DFT results

Task: estimate the DFT (r2SCAN) result for BiPdO<sub>3</sub> (No. 11).
Answer: per-atom electron population of the occupied O(2p) states 4.9 and oxygen 2p band centre (filled states only, valence band top at zero) -3.62 eV

Q: What does DFT (r2SCAN) give for Ca2AlRhO6 (P21/c)?
A: The per-atom electron population of the occupied Al(3p) states is 0.6, the E<sub>F</sub>-referenced center of mass of the occupied Al 3p partial DOS is -4.87 eV, the per-atom electron population of the occupied Rh(4d) states is 6.7, the E<sub>F</sub>-referenced center of mass of the occupied Rh 4d partial DOS is -4.30 eV, the per-atom electron population of the occupied O(2p) states is 5.1 and the E<sub>F</sub>-referenced center of mass of the occupied O 2p partial DOS is -3.08 eV.

Task: estimate the DFT (r2SCAN) result for CaPd<sub>6</sub>Au<sub>2</sub> (No. 136).
Answer: per-atom electron population of the occupied Pd(4d) states 9.4, E<sub>F</sub>-referenced center of mass of the occupied Pd 4d partial DOS -2.11 eV, per-atom electron population of the occupied Au(5d) states 9.7 and E<sub>F</sub>-referenced center of mass of the occupied Au 5d partial DOS -4.08 eV

Task: estimate the DFT (r2SCAN) result for Th<sub>3</sub>Pt (No. 63).
Answer: per-atom electron population of the occupied Th(6d) states 2.9, E<sub>F</sub>-referenced center of mass of the occupied Th 6d partial DOS -1.82 eV, per-atom electron population of the occupied Th(5f) states 0.5, E<sub>F</sub>-referenced center of mass of the occupied Th 5f partial DOS -1.38 eV, per-atom electron population of the occupied Pt(5d) states 8.7 and E<sub>F</sub>-referenced center of mass of the occupied Pt 5d partial DOS -4.19 eV

Task: estimate the DFT (r2SCAN) result for CaIr<sub>3</sub>Ga<sub>4</sub> (No. 123).
Answer: per-atom electron population of the occupied Ir(5d) states 8.2, E<sub>F</sub>-referenced center of mass of the occupied Ir 5d partial DOS -2.89 eV, per-atom electron population of the occupied Ga(4s) states 1.1, E<sub>F</sub>-referenced center of mass of the occupied Ga 4s partial DOS -6.99 eV, per-atom electron population of the occupied Ga(4p) states 2.1 and E<sub>F</sub>-referenced center of mass of the occupied Ga 4p partial DOS -3.98 eV

Q: What does DFT (r2SCAN) give for Ba2InSn2 (C2/m)?
A: The per-atom electron population of the occupied Ba(5p) states is 6.0, the E<sub>F</sub>-referenced center of mass of the occupied Ba 5p partial DOS is -14.22 eV, the per-atom electron population of the occupied In(5s) states is 1.3, the E<sub>F</sub>-referenced center of mass of the occupied In 5s partial DOS is -5.82 eV, the per-atom electron population of the occupied In(5p) states is 2.3 and the E<sub>F</sub>-referenced center of mass of the occupied In 5p partial DOS is -3.06 eV.

Q: What does DFT (r2SCAN) give for TiCuIn (No. 63)?
A: The per-atom electron population of the occupied Ti(3d) states is 3.0, the E<sub>F</sub>-referenced center of mass of the occupied Ti 3d partial DOS is -1.63 eV, the per-atom electron population of the occupied Cu(3d) states is 9.7, the E<sub>F</sub>-referenced center of mass of the occupied Cu 3d partial DOS is -3.65 eV, the per-atom electron population of the occupied In(5s) states is 1.2 and the E<sub>F</sub>-referenced center of mass of the occupied In 5s partial DOS is -6.62 eV.

Task: estimate the DFT (r2SCAN) result for AgZn(SeO4)2 (C2/m).
Answer: per-atom electron population of the occupied Ag(4d) states 9.4, silver 4d band centre (filled states only, valence band top at zero) -2.66 eV, per-atom electron population of the occupied Zn(3d) states 9.9, zinc 3d band centre (filled states only, valence band top at zero) -4.36 eV, per-atom electron population of the occupied Se(4p) states 1.4 and selenium 4p band centre (filled states only, valence band top at zero) -6.09 eV

Q: What does DFT (r2SCAN) give for Ca(AsF<sub>6</sub>)(BF<sub>4</sub>) (No. 62)?
A: The per-atom electron population of the occupied B(2p) states is 0.8, the boron 2p band centre (filled states only, valence band top at zero) is -4.40 eV, the per-atom electron population of the occupied As(4s) states is 0.6, the arsenic 4s band centre (filled states only, valence band top at zero) is -8.82 eV, the per-atom electron population of the occupied As(4p) states is 0.9 and the arsenic 4p band centre (filled states only, valence band top at zero) is -5.05 eV.

Task: estimate the DFT (r2SCAN) result for Sr<sub>2</sub>Ir<sub>4</sub>Sn<sub>3</sub>Bi (No. 115).
Answer: per-atom electron population of the occupied Bi(6s) states 1.7, E<sub>F</sub>-referenced center of mass of the occupied Bi 6s partial DOS -11.74 eV, per-atom electron population of the occupied Bi(6p) states 3.3 and E<sub>F</sub>-referenced center of mass of the occupied Bi 6p partial DOS -3.98 eV

Q: What does DFT (r2SCAN) give for β-ReO<sub>2</sub>?
A: The per-atom electron population of the occupied Re(5d) states is 4.7, the rhenium 5d band centre (filled states only, valence band top at zero) is -4.58 eV, the per-atom electron population of the occupied O(2p) states is 4.9 and the oxygen 2p band centre (filled states only, valence band top at zero) is -5.89 eV.

Task: estimate the DFT (r2SCAN) result for LaCuGa (No. 194).
Answer: per-atom electron population of the occupied Ga(4s) states 1.3, E<sub>F</sub>-referenced center of mass of the occupied Ga 4s partial DOS -6.15 eV, per-atom electron population of the occupied Ga(4p) states 2.4 and E<sub>F</sub>-referenced center of mass of the occupied Ga 4p partial DOS -1.66 eV